Q: What does DFT (PBEsol) give for stannite-type CCdTS?
A: The formation energy is -0.45 eV/atom.

Q: What does DFT (LDA) give for mercury lead sulfide (HgPbS) (space group No. 31)?
A: The formation energy is -0.28 eV/atom.

Q: What does rev-vdW-DF2 give for SnPbSeTe (space group No. 26)?
A: The formation energy is -0.42 eV/atom.

Q: What does PET-MAD-S 1.6 (machine-learned potential) give for strontium barium fluoride (SrBaF4) (space group No. 166)?
A: The formation energy is -4.23 eV/atom.

Task: estimate the rev-vdW-DF2 result for Mg4IrPtIn2 (space group P-6m2).
Answer: formation energy -0.42 eV/atom

Task: estimate the DFT (r2SCAN) result for Ba4RhAsBrCl (space group P2/m).
Answer: formation energy -1.60 eV/atom

Task: estimate the r²SCAN+SOC result for Ge4Se3Te (space group No. 65).
Answer: formation energy -0.08 eV/atom

Task: estimate the DFT (PBEsol) result for Zr2CSi (space group No. 31).
Answer: formation energy -0.56 eV/atom

Task: estimate the SevenNet-0 (machine-learned potential) result for niobium aluminum nitride (Nb2AlN) (space group No. 166) (remark: doubtful: it relaxed to a cell whose proportions differ from the given one's by over 8%).
Answer: formation energy -0.77 eV/atom

Q: What does DFT (r2SCAN) give for MgAg5 intermetallic (space group No. 189)?
A: The formation energy is -0.08 eV/atom.

Task: estimate the DFT (LDA) result for zirconium niobium rhenium sulfide (ZrNb2ReS8) (space group No. 156) (remark: doubtful).
Answer: formation energy -1.09 eV/atom

Q: What does DFT (r2SCAN) give for TaW3 intermetallic (space group No. 123)?
A: The formation energy is -0.09 eV/atom.